RuCp2 + clean GaP(110) adsorption system, molecular adsorbate, areal density 0.80 nm⁻² | r²SCAN+rVV10 | minimum C-Ga distance between adsorbate C and surface Ga 2.53 angstrom | largest Δr(Ru–C) upon adsorption -0.023 angstrom | largest C-C bond length change upon adsorption 0.018 angstrom